Relaxed structures from a DFT study of B substituting for Si at the coincidence interface of Si-terminated CoSi2(111) with N-terminated wurtzite AlN(000-1)

They can include metastable forms and reference structures, such as a clean host or a free molecule. Learned potentials proposed many of the starting structures, and made any amorphous part.

A slab (Al52BCo36N52Si71, net moment 8 μB), relaxed in r2SCAN with the first 53 atoms held:
212
Lattice="11.2757 0 0 -5.6379 9.765 0 0 0 33.66" pbc="T T F"
N 0.176 6.709 13.651
N 9.715 0.719 13.846
N 4.488 2.232 13.799
N 7.559 2.936 13.782
N -0.649 3.712 13.794
N 2.351 4.533 13.793
N 5.415 5.24 13.789
N -2.798 5.924 13.778
N 3.19 7.514 13.79
N 6.253 8.213 13.85
N -2.012 8.928 13.806
N 0.988 9.7 13.783
N 1.488 1.466 13.862
Al 6.229 1.706 14.346
Al 3.259 0.918 14.441
Al 9.303 2.517 14.44
Al 4.09 4 14.354
Al 7.144 4.7 14.353
Al -1.04 5.482 14.376
Al 1.856 6.281 14.371
Al 4.889 6.96 14.434
Al -0.272 8.388 14.364
Al 1.117 3.248 14.46
Al -3.301 7.631 14.463
Al 2.716 9.279 14.459
Al 0.179 0.21 14.569
Si 2.111 7.807 16.637
Si -1.71 7.852 16.642
Si 2.057 1.276 16.737
Si 9.616 1.294 16.721
Si 0.177 4.501 16.654
Si 5.817 7.832 16.716
Si 5.848 1.311 16.752
Si 3.943 4.515 16.758
Si 7.682 4.557 16.756
Co 0.189 6.721 16.759
Co 0.189 0.208 17.189
Co 3.943 0.233 17.203
Co 7.775 0.165 17.151
Co -1.701 3.445 17.211
Co 1.996 3.418 17.222
Co 3.966 6.725 17.178
Co -3.564 6.808 17.154
Co 5.824 3.458 17.36
Si -1.681 5.663 17.95
Si 2.048 5.628 17.963
Si 0.211 8.884 17.974
Si 7.712 2.344 18.084
Si 0.158 2.354 18.128
Si 3.924 2.384 18.12
Si 5.842 5.656 18.052
Si -3.567 8.929 18.094
Si 3.972 8.88 18.094
N 3.216 0.968 6.536
N 9.28 2.467 6.501
N -1.122 5.465 6.548
N 4.951 6.968 6.5
N -0.26 8.471 6.539
N 0.176 0.207 6.617
N 6.244 1.714 6.627
N 1.04 3.209 6.616
N 4.081 3.968 6.551
N 7.111 4.72 6.625
N 1.91 6.225 6.622
N -3.29 7.731 6.614
N 2.782 9.23 6.613
Al 9.705 0.783 6.947
Al 4.462 2.233 6.928
Al -0.749 3.721 6.897
Al 5.327 5.244 6.912
Al 0.121 6.737 6.909
Al 3.281 7.458 6.939
Al 6.202 8.173 6.949
Al -1.95 9.019 6.909
Al 1.001 9.681 6.95
Al 1.532 1.44 6.964
Al 7.609 2.947 6.953
Al 2.391 4.451 6.957
Al -2.806 5.96 6.95
N 9.731 0.691 8.894
N 1.466 1.464 8.904
N 4.523 2.202 8.908
N 7.544 2.968 8.904
N -0.668 3.696 8.882
N 2.34 4.465 8.897
N 5.394 5.22 8.902
N -2.875 5.972 8.891
N 0.197 6.716 8.889
N 3.206 7.483 8.887
N 6.259 8.24 8.896
N -2.011 8.961 8.888
N 1.062 9.745 8.892
Al -1.113 5.453 9.342
Al -0.262 8.475 9.348
Al 0.181 0.21 9.448
Al 3.212 0.951 9.394
Al 6.247 1.719 9.431
Al 9.299 2.458 9.382
Al 1.045 3.213 9.432
Al 4.093 3.964 9.385
Al 7.111 4.718 9.427
Al 1.918 6.223 9.403
Al 4.954 6.976 9.384
Al -3.296 7.723 9.428
Al 2.784 9.229 9.428
N 3.204 0.952 11.349
N 9.299 2.456 11.333
N 4.084 3.975 11.339
N -1.12 5.448 11.282
N 1.931 6.23 11.313
N 4.948 6.987 11.337
N -0.27 8.48 11.29
N 2.778 9.241 11.349
N 0.181 0.21 11.376
N 6.243 1.71 11.357
N 1.065 3.21 11.358
N 7.126 4.71 11.352
N -3.302 7.707 11.354
Al 0.175 6.718 11.764
Al 9.723 0.715 11.907
Al 1.483 1.459 11.916
Al 4.498 2.216 11.862
Al 7.564 2.951 11.86
Al -0.674 3.714 11.854
Al 2.351 4.488 11.864
Al 5.39 5.232 11.856
Al -2.831 5.955 11.854
Al 3.211 7.489 11.862
Al 6.249 8.222 11.91
Al -1.998 8.958 11.861
Al 1.026 9.71 11.857
Si -3.575 6.729 19.536
Si 0.196 6.717 19.483
Si 3.955 6.718 19.548
Si 0.181 0.209 19.581
Si 3.947 0.223 19.563
Si 7.725 0.206 19.55
Si -1.699 3.447 19.566
Si 2.055 3.458 19.58
Si 5.824 3.465 19.635
Co -1.666 5.636 20.211
Co 2.048 5.651 20.244
Co 0.205 8.871 20.223
Co 5.834 5.652 20.332
Co -3.574 8.896 20.327
Co 3.948 8.881 20.347
Co 0.183 2.375 20.371
Co 3.934 2.375 20.371
Co 7.712 2.364 20.352
Si -1.676 7.798 20.99
Si 2.063 1.292 21.132
Si 5.827 1.272 21.096
Si 9.583 1.285 21.122
Si 0.188 4.556 21.098
Si 3.933 4.568 21.079
Si 7.726 4.557 21.08
Si 2.067 7.8 21.101
Si 5.83 7.806 21.117
Si -1.685 5.631 22.535
Si 0.2 8.889 22.543
Si 2.055 5.645 22.588
Si 5.835 5.644 22.641
Si -3.588 8.903 22.618
Si 0.193 2.387 22.677
Si 3.944 2.37 22.668
Si 7.702 2.38 22.66
Si 3.944 8.879 22.661
Co -1.689 7.806 23.246
Co 2.073 1.282 23.442
Co 5.818 1.264 23.407
Co 9.584 1.29 23.414
Co 0.177 4.581 23.403
Co 3.937 4.562 23.372
Co 7.728 4.572 23.392
Co 2.039 7.802 23.407
Co 5.843 7.806 23.429
Si 3.949 0.132 24.148
Si 5.827 3.468 24.137
Si -3.501 6.756 24.14
Si 0.12 6.76 24.148
Si 0.182 0.212 24.206
Si 7.706 0.203 24.196
Si -1.686 3.466 24.187
Si 2.063 3.48 24.158
Si 3.937 6.723 24.156
B -1.683 7.801 25.219
Si 2.116 1.235 25.737
Si 5.78 1.23 25.71
Si 9.584 1.294 25.706
Si 0.16 4.627 25.706
Si 3.942 4.554 25.681
Si 7.738 4.621 25.698
Si 1.989 7.794 25.708
Si 5.899 7.795 25.727
Co 2.061 3.467 26.429
Co 5.833 3.463 26.408
Co 3.945 6.726 26.426
Co -3.172 6.95 26.39
Co -0.212 6.954 26.399
Co -1.691 9.508 26.395
Co 0.176 0.217 26.509
Co 7.715 0.216 26.501
Co -1.691 3.455 26.49
Si 3.953 2.29 27.073
Si 0.186 2.386 27.082
Si 7.705 2.384 27.07
Si 1.975 5.691 27.089
Si 5.917 5.682 27.07
Si 3.943 8.888 27.087
Si -1.691 5.483 27.27
Si -3.7 8.961 27.276
Si 0.321 8.965 27.28

A slab (Al52BCo36N52Si71, net moment 8 μB), relaxed in r2SCAN with the first 53 atoms held:
212
Lattice="11.2757 0 0 -5.6379 9.765 0 0 0 33.66" pbc="T T F"
N 0.176 6.709 13.651
N 9.715 0.719 13.846
N 4.488 2.232 13.799
N 7.559 2.936 13.782
N -0.649 3.712 13.794
N 2.351 4.533 13.793
N 5.415 5.24 13.789
N -2.798 5.924 13.778
N 3.19 7.514 13.79
N 6.253 8.213 13.85
N -2.012 8.928 13.806
N 0.988 9.7 13.783
N 1.488 1.466 13.862
Al 6.229 1.706 14.346
Al 3.259 0.918 14.441
Al 9.303 2.517 14.44
Al 4.09 4 14.354
Al 7.144 4.7 14.353
Al -1.04 5.482 14.376
Al 1.856 6.281 14.371
Al 4.889 6.96 14.434
Al -0.272 8.388 14.364
Al 1.117 3.248 14.46
Al -3.301 7.631 14.463
Al 2.716 9.279 14.459
Al 0.179 0.21 14.569
Si 2.111 7.807 16.637
Si -1.71 7.852 16.642
Si 2.057 1.276 16.737
Si 9.616 1.294 16.721
Si 0.177 4.501 16.654
Si 5.817 7.832 16.716
Si 5.848 1.311 16.752
Si 3.943 4.515 16.758
Si 7.682 4.557 16.756
Co 0.189 6.721 16.759
Co 0.189 0.208 17.189
Co 3.943 0.233 17.203
Co 7.775 0.165 17.151
Co -1.701 3.445 17.211
Co 1.996 3.418 17.222
Co 3.966 6.725 17.178
Co -3.564 6.808 17.154
Co 5.824 3.458 17.36
Si -1.681 5.663 17.95
Si 2.048 5.628 17.963
Si 0.211 8.884 17.974
Si 7.712 2.344 18.084
Si 0.158 2.354 18.128
Si 3.924 2.384 18.12
Si 5.842 5.656 18.052
Si -3.567 8.929 18.094
Si 3.972 8.88 18.094
N 3.216 0.968 6.537
N 9.28 2.467 6.5
N 4.081 3.968 6.55
N -1.122 5.465 6.548
N 4.951 6.968 6.5
N -0.26 8.471 6.539
N 0.175 0.207 6.617
N 6.244 1.714 6.627
N 1.04 3.209 6.616
N 7.111 4.72 6.625
N 1.91 6.225 6.621
N -3.291 7.731 6.614
N 2.782 9.23 6.613
Al 9.705 0.783 6.947
Al 4.462 2.234 6.928
Al -0.749 3.721 6.897
Al 5.327 5.244 6.912
Al 0.121 6.737 6.909
Al 3.281 7.458 6.939
Al 6.201 8.173 6.949
Al -1.95 9.019 6.909
Al 1.001 9.681 6.95
Al 1.532 1.44 6.964
Al 7.609 2.947 6.953
Al 2.391 4.451 6.957
Al -2.806 5.96 6.95
N 9.731 0.691 8.894
N 1.466 1.464 8.904
N 4.523 2.202 8.908
N 7.544 2.968 8.904
N -0.668 3.696 8.882
N 2.339 4.465 8.896
N 5.394 5.22 8.901
N -2.876 5.973 8.891
N 0.197 6.716 8.888
N 3.206 7.483 8.887
N 6.259 8.24 8.896
N -2.011 8.961 8.888
N 1.062 9.745 8.892
Al -1.113 5.454 9.343
Al -0.262 8.475 9.348
Al 0.181 0.21 9.448
Al 3.211 0.951 9.395
Al 6.247 1.719 9.431
Al 9.299 2.458 9.382
Al 1.045 3.213 9.432
Al 4.093 3.964 9.385
Al 7.11 4.718 9.427
Al 1.917 6.223 9.403
Al 4.954 6.976 9.384
Al -3.296 7.723 9.428
Al 2.784 9.23 9.428
N 3.203 0.952 11.349
N 9.299 2.456 11.333
N 4.084 3.975 11.339
N -1.12 5.448 11.282
N 1.931 6.23 11.313
N 4.948 6.987 11.337
N -0.27 8.48 11.29
N 2.777 9.241 11.349
N 0.181 0.21 11.376
N 6.243 1.711 11.357
N 1.065 3.21 11.358
N 7.126 4.71 11.351
N -3.302 7.707 11.354
Al 0.175 6.718 11.764
Al 9.723 0.715 11.907
Al 1.482 1.46 11.917
Al 4.498 2.216 11.862
Al 7.564 2.951 11.859
Al -0.674 3.714 11.854
Al 2.351 4.488 11.864
Al 5.39 5.232 11.856
Al -2.832 5.955 11.854
Al 3.211 7.489 11.862
Al 6.249 8.222 11.91
Al -1.998 8.958 11.861
Al 1.026 9.711 11.857
Si 7.716 0.2 19.542
Si 0.189 6.72 19.48
Si 3.954 6.719 19.54
Si -3.571 6.754 19.543
Si 0.195 0.21 19.573
Si 3.938 0.22 19.561
Si -1.681 3.448 19.569
Si 2.054 3.448 19.572
Si 5.808 3.454 19.635
Co -1.671 5.649 20.214
Co 2.046 5.646 20.228
Co 0.188 8.865 20.23
Co 7.715 2.362 20.33
Co 5.833 5.651 20.312
Co 3.95 8.886 20.328
Co 0.208 2.358 20.394
Co 3.909 2.36 20.394
Co -3.566 8.924 20.375
Si 5.828 1.269 21.064
Si 9.584 1.284 21.094
Si 0.184 4.559 21.065
Si 3.934 4.568 21.056
Si 7.725 4.557 21.055
Si -1.683 7.798 21.066
Si 2.065 7.799 21.067
Si 5.83 7.805 21.083
Si 2.067 1.294 21.261
Si -1.691 5.633 22.549
Si 7.714 2.39 22.626
Si 5.846 5.632 22.613
Si 2.066 5.652 22.558
Si 0.205 8.875 22.56
Si 3.94 8.88 22.625
Si 0.206 2.373 22.689
Si 3.938 2.37 22.682
Si -3.561 8.904 22.677
Co 0.18 4.575 23.347
Co 3.954 4.574 23.344
Co -1.67 7.78 23.348
Co 5.851 1.282 23.351
Co 9.572 1.294 23.382
Co 7.725 4.556 23.356
Co 2.065 7.799 23.357
Co 5.828 7.789 23.372
Co 2.075 1.296 23.703
Si 0.126 0.168 24.101
Si 4.027 0.156 24.085
Si 7.707 0.192 24.145
Si -1.686 3.475 24.143
Si 5.839 3.469 24.126
Si 2.067 3.557 24.083
Si -3.556 6.712 24.142
Si 0.201 6.723 24.147
Si 3.941 6.725 24.14
Si 3.943 4.554 25.649
Si 2.069 7.802 25.649
Si 5.83 1.284 25.654
Si 9.591 1.287 25.679
Si 0.198 4.554 25.652
Si 7.716 4.552 25.66
Si -1.679 7.806 25.653
Si 5.828 7.808 25.672
Co 0.304 0.272 26.343
Co 3.843 0.272 26.328
Co 2.073 3.338 26.326
Co 7.709 0.204 26.436
Co -1.684 3.465 26.446
Co 5.832 3.464 26.429
Co -3.563 6.719 26.447
Co 0.198 6.721 26.442
Co 3.949 6.72 26.431
B 2.075 1.296 26.688
Si 0.185 2.39 27.031
Si 3.966 2.387 27.014
Si 2.073 5.555 27.028
Si -3.559 8.873 27.031
Si 0.125 8.926 27.031
Si 4.013 8.921 27.03
Si 7.707 2.38 27.065
Si -1.682 5.635 27.082
Si 5.831 5.629 27.064

A slab (Al52BCo36N52Si71, net moment 8 μB), relaxed in r2SCAN with the first 53 atoms held:
212
Lattice="11.2757 0 0 -5.6379 9.765 0 0 0 33.66" pbc="T T F"
N 0.176 6.709 13.651
N 9.715 0.719 13.846
N 4.488 2.232 13.799
N 7.559 2.936 13.782
N -0.649 3.712 13.794
N 2.351 4.533 13.793
N 5.415 5.24 13.789
N -2.798 5.924 13.778
N 3.19 7.514 13.79
N 6.253 8.213 13.85
N -2.012 8.928 13.806
N 0.988 9.7 13.783
N 1.488 1.466 13.862
Al 6.229 1.706 14.346
Al 3.259 0.918 14.441
Al 9.303 2.517 14.44
Al 4.09 4 14.354
Al 7.144 4.7 14.353
Al -1.04 5.482 14.376
Al 1.856 6.281 14.371
Al 4.889 6.96 14.434
Al -0.272 8.388 14.364
Al 1.117 3.248 14.46
Al -3.301 7.631 14.463
Al 2.716 9.279 14.459
Al 0.179 0.21 14.569
Si 2.111 7.807 16.637
Si -1.71 7.852 16.642
Si 2.057 1.276 16.737
Si 9.616 1.294 16.721
Si 0.177 4.501 16.654
Si 5.817 7.832 16.716
Si 5.848 1.311 16.752
Si 3.943 4.515 16.758
Si 7.682 4.557 16.756
Co 0.189 6.721 16.759
Co 0.189 0.208 17.189
Co 3.943 0.233 17.203
Co 7.775 0.165 17.151
Co -1.701 3.445 17.211
Co 1.996 3.418 17.222
Co 3.966 6.725 17.178
Co -3.564 6.808 17.154
Co 5.824 3.458 17.36
Si -1.681 5.663 17.95
Si 2.048 5.628 17.963
Si 0.211 8.884 17.974
Si 7.712 2.344 18.084
Si 0.158 2.354 18.128
Si 3.924 2.384 18.12
Si 5.842 5.656 18.052
Si -3.567 8.929 18.094
Si 3.972 8.88 18.094
N 3.216 0.968 6.535
N 9.28 2.466 6.501
N -1.122 5.465 6.548
N 4.951 6.967 6.501
N -0.26 8.471 6.539
N 0.176 0.207 6.617
N 6.244 1.714 6.627
N 1.04 3.209 6.615
N 4.081 3.968 6.55
N 7.111 4.72 6.626
N 1.909 6.225 6.621
N -3.291 7.731 6.614
N 2.782 9.23 6.613
Al 9.705 0.783 6.947
Al 4.461 2.233 6.927
Al -0.75 3.721 6.897
Al 5.327 5.243 6.912
Al 0.121 6.737 6.909
Al 3.281 7.458 6.939
Al 6.201 8.173 6.949
Al -1.95 9.019 6.909
Al 1.001 9.681 6.95
Al 1.532 1.44 6.964
Al 7.609 2.947 6.953
Al 2.391 4.451 6.957
Al -2.806 5.96 6.951
N 9.731 0.691 8.894
N 1.466 1.464 8.903
N 4.523 2.202 8.908
N 7.544 2.968 8.904
N -0.668 3.696 8.882
N 2.339 4.465 8.896
N 5.394 5.22 8.902
N -2.875 5.973 8.891
N 0.197 6.717 8.888
N 3.206 7.483 8.887
N 6.259 8.24 8.896
N -2.011 8.961 8.887
N 1.062 9.745 8.892
Al -1.113 5.454 9.343
Al -0.262 8.475 9.348
Al 0.181 0.21 9.448
Al 3.211 0.951 9.394
Al 6.247 1.719 9.432
Al 9.299 2.458 9.382
Al 1.045 3.213 9.432
Al 4.093 3.964 9.385
Al 7.111 4.718 9.427
Al 1.917 6.223 9.403
Al 4.954 6.976 9.384
Al -3.296 7.723 9.429
Al 2.784 9.23 9.428
N 3.203 0.952 11.348
N 9.299 2.456 11.333
N 4.084 3.975 11.339
N -1.12 5.448 11.282
N 1.931 6.23 11.313
N 4.948 6.987 11.337
N -0.27 8.48 11.29
N 2.777 9.241 11.349
N 0.181 0.21 11.376
N 6.243 1.711 11.358
N 1.065 3.21 11.357
N 7.126 4.71 11.352
N -3.302 7.707 11.354
Al 0.175 6.718 11.764
Al 9.722 0.715 11.907
Al 1.482 1.459 11.917
Al 4.498 2.216 11.862
Al 7.564 2.951 11.859
Al -0.674 3.714 11.854
Al 2.351 4.488 11.864
Al 5.39 5.232 11.856
Al -2.832 5.955 11.854
Al 3.211 7.489 11.862
Al 6.249 8.222 11.91
Al -1.998 8.959 11.861
Al 1.026 9.711 11.857
Si 7.715 0.201 19.541
Si -3.568 6.745 19.541
Si 0.192 6.719 19.48
Si 3.951 6.716 19.54
Si 0.194 0.21 19.569
Si 3.94 0.221 19.556
Si -1.677 3.444 19.572
Si 2.053 3.453 19.572
Si 5.803 3.451 19.638
Co -1.662 5.642 20.217
Co 2.048 5.646 20.235
Co 0.19 8.866 20.226
Co 7.715 2.36 20.33
Co 5.829 5.645 20.315
Co 3.949 8.886 20.323
Co 0.213 2.357 20.405
Co 3.904 2.359 20.407
Co -3.566 8.919 20.359
Si 7.728 4.557 21.043
Si 5.83 1.271 21.063
Si 9.583 1.285 21.093
Si 0.194 4.557 21.096
Si 3.929 4.568 21.087
Si -1.682 7.792 21.053
Si 2.065 7.797 21.071
Si 5.828 7.8 21.066
Si 2.065 1.287 21.251
Si 0.211 8.878 22.545
Si 7.709 2.381 22.628
Si -1.672 5.625 22.556
Si 5.816 5.622 22.618
Si 2.062 5.661 22.571
Si -3.564 8.897 22.643
Si 3.924 8.885 22.609
Si 0.239 2.393 22.709
Si 3.893 2.389 22.706
Co 7.719 4.55 23.336
Co -1.676 7.782 23.326
Co 5.825 7.789 23.346
Co 5.823 1.288 23.354
Co 9.59 1.3 23.385
Co 0.214 4.572 23.394
Co 3.914 4.569 23.391
Co 2.06 7.818 23.364
Co 2.07 1.256 23.841
Si 4.028 0.141 24.018
Si 0.115 0.15 24.029
Si 7.702 0.228 24.13
Si -1.68 3.493 24.132
Si 5.825 3.484 24.117
Si -3.559 6.707 24.112
Si 3.937 6.752 24.138
Si 0.195 6.752 24.151
Si 2.065 3.518 24.277
Si 7.712 4.567 25.637
Si -1.731 7.872 25.625
Si 5.882 7.877 25.642
Si 5.747 1.343 25.66
Si 9.671 1.35 25.685
Si 0.195 4.708 25.694
Si 3.942 4.707 25.691
Si 2.068 7.893 25.656
B 2.071 1.873 25.845
Co 0.632 0.423 26.17
Co 3.513 0.423 26.163
Co 7.707 0.306 26.415
Co -1.653 3.51 26.422
Co 5.795 3.506 26.407
Co -3.564 6.713 26.41
Co 0.152 6.886 26.448
Co 3.995 6.885 26.43
Co 2.071 3.727 26.558
Si 0.26 2.503 27.018
Si 3.886 2.502 27.006
Si 7.706 2.479 27.026
Si 5.835 5.681 27.047
Si 0.037 9.058 27.011
Si 4.095 9.052 27.004
Si -1.689 5.689 27.067
Si -3.558 8.767 27.137
Si 2.075 5.876 27.169

A slab (Al52BCo36N52Si71, net moment 8 μB), relaxed in r2SCAN with the first 53 atoms held:
212
Lattice="11.2757 0 0 -5.6379 9.765 0 0 0 33.66" pbc="T T F"
N 0.176 6.709 13.651
N 9.715 0.719 13.846
N 4.488 2.232 13.799
N 7.559 2.936 13.782
N -0.649 3.712 13.794
N 2.351 4.533 13.793
N 5.415 5.24 13.789
N -2.798 5.924 13.778
N 3.19 7.514 13.79
N 6.253 8.213 13.85
N -2.012 8.928 13.806
N 0.988 9.7 13.783
N 1.488 1.466 13.862
Al 6.229 1.706 14.346
Al 3.259 0.918 14.441
Al 9.303 2.517 14.44
Al 4.09 4 14.354
Al 7.144 4.7 14.353
Al -1.04 5.482 14.376
Al 1.856 6.281 14.371
Al 4.889 6.96 14.434
Al -0.272 8.388 14.364
Al 1.117 3.248 14.46
Al -3.301 7.631 14.463
Al 2.716 9.279 14.459
Al 0.179 0.21 14.569
Si 2.111 7.807 16.637
Si -1.71 7.852 16.642
Si 2.057 1.276 16.737
Si 9.616 1.294 16.721
Si 0.177 4.501 16.654
Si 5.817 7.832 16.716
Si 5.848 1.311 16.752
Si 3.943 4.515 16.758
Si 7.682 4.557 16.756
Co 0.189 6.721 16.759
Co 0.189 0.208 17.189
Co 3.943 0.233 17.203
Co 7.775 0.165 17.151
Co -1.701 3.445 17.211
Co 1.996 3.418 17.222
Co 3.966 6.725 17.178
Co -3.564 6.808 17.154
Co 5.824 3.458 17.36
Si -1.681 5.663 17.95
Si 2.048 5.628 17.963
Si 0.211 8.884 17.974
Si 7.712 2.344 18.084
Si 0.158 2.354 18.128
Si 3.924 2.384 18.12
Si 5.842 5.656 18.052
Si -3.567 8.929 18.094
Si 3.972 8.88 18.094
N 3.216 0.968 6.537
N 9.28 2.467 6.501
N -1.122 5.465 6.548
N 4.951 6.968 6.501
N -0.26 8.471 6.539
N 0.176 0.207 6.617
N 6.244 1.714 6.627
N 1.04 3.209 6.616
N 4.081 3.968 6.55
N 7.111 4.72 6.625
N 1.91 6.225 6.621
N -3.29 7.731 6.614
N 2.782 9.23 6.613
Al 9.705 0.783 6.947
Al 4.462 2.233 6.928
Al -0.749 3.721 6.897
Al 5.327 5.244 6.912
Al 0.121 6.737 6.909
Al 3.281 7.458 6.939
Al 6.202 8.173 6.949
Al -1.95 9.019 6.909
Al 1.001 9.681 6.95
Al 1.532 1.44 6.964
Al 7.609 2.947 6.953
Al 2.391 4.451 6.957
Al -2.806 5.96 6.951
N 9.731 0.691 8.894
N 1.466 1.464 8.904
N 4.523 2.202 8.908
N 7.544 2.968 8.904
N -0.668 3.696 8.882
N 2.34 4.465 8.896
N 5.394 5.22 8.901
N -2.875 5.972 8.891
N 0.197 6.716 8.888
N 3.206 7.483 8.887
N 6.259 8.24 8.896
N -2.011 8.961 8.888
N 1.062 9.745 8.892
Al -1.113 5.454 9.343
Al -0.262 8.475 9.348
Al 0.181 0.21 9.448
Al 3.212 0.951 9.394
Al 6.247 1.719 9.431
Al 9.299 2.458 9.382
Al 1.045 3.213 9.432
Al 4.093 3.964 9.385
Al 7.111 4.718 9.427
Al 1.918 6.223 9.403
Al 4.954 6.976 9.384
Al -3.296 7.723 9.428
Al 2.784 9.229 9.428
N 3.204 0.952 11.349
N 9.299 2.456 11.333
N 4.084 3.975 11.339
N -1.12 5.448 11.282
N 1.931 6.23 11.313
N 4.948 6.987 11.337
N -0.27 8.48 11.29
N 2.777 9.241 11.349
N 0.181 0.21 11.376
N 6.243 1.71 11.357
N 1.065 3.21 11.358
N 7.126 4.71 11.352
N -3.302 7.707 11.353
Al 0.175 6.718 11.764
Al 9.723 0.715 11.907
Al 1.483 1.459 11.916
Al 4.498 2.216 11.862
Al 7.564 2.951 11.86
Al -0.674 3.714 11.854
Al 2.351 4.488 11.864
Al 5.39 5.232 11.856
Al -2.831 5.955 11.854
Al 3.211 7.489 11.862
Al 6.249 8.222 11.91
Al -1.998 8.958 11.861
Al 1.026 9.71 11.857
Si 7.716 0.205 19.545
Si -3.572 6.733 19.536
Si 0.189 6.722 19.538
Si 3.956 6.718 19.542
Si 0.187 0.207 19.575
Si 3.945 0.22 19.562
Si -1.701 3.458 19.56
Si 2.056 3.458 19.574
Si 5.825 3.465 19.624
Co 7.716 2.363 20.339
Co -1.685 5.641 20.254
Co 2.065 5.642 20.262
Co 5.833 5.653 20.323
Co -3.564 8.891 20.334
Co 0.193 8.886 20.264
Co 3.944 8.883 20.332
Co 0.18 2.379 20.357
Co 3.932 2.375 20.361
Si 2.06 1.29 21.104
Si 5.827 1.286 21.103
Si 9.586 1.285 21.101
Si 0.188 4.56 21.088
Si 3.944 4.561 21.094
Si 7.716 4.554 21.087
Si -1.682 7.802 21.087
Si 2.064 7.8 21.09
Si 5.83 7.811 21.091
Si 3.946 2.382 22.625
Si 7.713 2.379 22.609
Si -1.718 5.623 22.605
Si 2.102 5.623 22.61
Si 5.831 5.646 22.598
Si -3.565 8.896 22.636
Si 0.193 8.928 22.611
Si 3.951 8.892 22.634
Si 0.191 2.382 22.65
Co 2.071 1.299 23.399
Co 9.584 1.296 23.396
Co 4.064 4.495 23.447
Co 7.597 4.489 23.441
Co 0.192 4.568 23.373
Co -1.676 7.803 23.372
Co 2.061 7.803 23.377
Co 5.832 7.807 23.388
Co 5.831 1.425 23.454
B 5.828 3.467 23.481
Si 3.949 0.2 24.147
Si 7.711 0.198 24.149
Si -1.676 3.473 24.141
Si 2.061 3.475 24.146
Si -3.556 6.731 24.141
Si 3.942 6.735 24.144
Si 0.192 0.211 24.161
Si 0.192 6.724 24.174
Co 5.832 3.469 25.465
Si 5.83 1.198 25.708
Si 2.061 1.293 25.693
Si 9.599 1.292 25.691
Si 0.192 4.546 25.677
Si 3.863 4.605 25.704
Si 7.798 4.606 25.698
Si -1.695 7.815 25.677
Si 2.08 7.814 25.68
Si 5.83 7.821 25.685
Co -1.693 3.48 26.443
Co 2.077 3.481 26.45
Co -3.559 6.714 26.444
Co 3.946 6.714 26.448
Co 0.192 0.213 26.453
Co 3.964 0.213 26.452
Co 7.697 0.214 26.453
Co 0.192 6.724 26.467
Si 3.983 2.403 26.885
Si 7.676 2.405 26.881
Si 5.831 5.599 26.879
Si 0.19 2.387 27.108
Si -1.658 5.655 27.111
Si 2.042 5.657 27.116
Si -3.564 8.891 27.11
Si 0.193 8.858 27.118
Si 3.949 8.891 27.112
